DFT results

RPBE run on In2BiTe(01-15) (R-3m) finished: specific surface energy = 0.1 J m-2
the study of adsorption in HSE06+D4 (starting from r2SCAN+rVV10's structures) run on SrSn2O3(010) (Pcca) finished: CO adsorption energy (HSE06+D4) = -0.19 eV
r2SCAN meta-GGA run on Nb5GaSn2 (I4/mcm), (100) surface finished: specific surface energy = 2.0 J m-2
r2SCAN+rVV10 run on BaLa2F8 (C2/m) finished: magnetic moment per atom = 0.0 μB per atom